DFT results

5-atom Co cluster supported on α-cristobalite SiO2(101) with a single-silanol density of 4.9 nm⁻² (lowest-energy isomer identified, without surface reaction) was studied in r²SCAN+rVV10 (remark: this method missed its lab check; may include a change of the surface itself; rests on an intact structure that is metastable against reacting with the surface), where its energy to detach one atom as an isolated adatom equals 2.34 eV. Within RPBE, a 5-atom niobium nucleus on the clean ZrN(100) surface (lowest-energy isomer identified, without surface reaction) (remark: the same calculation in r2SCAN+rVV10 missed its lab check; the program warned about an electronic state) is found to have an energy to detach one atom as an isolated adatom of 1.22 eV. Within rev-vdW-DF2, 6-atom Sn nucleus on H-terminated Si(111) (1 H per top Si) (lowest-energy isomer identified, without surface reaction) (remark: the same calculation in r2SCAN+rVV10 missed its lab check; the intact adatom is only metastable; rests on an intact structure that is metastable against reacting with the surface) is found to have an energy to detach one atom as an isolated adatom of 2.73 eV.